DFT results

ScRbO2 in #129 (under 3 GPa) was studied in r2SCAN meta-GGA, where its enthalpy difference with respect to the P63/mmc structure equals 68.01 meV atom⁻¹.